Q: What does optB86b-vdW give for Sn2P2Se6 [C2/m]?
A: The calculated band gap of the free-standing monolayer is 0.80 eV.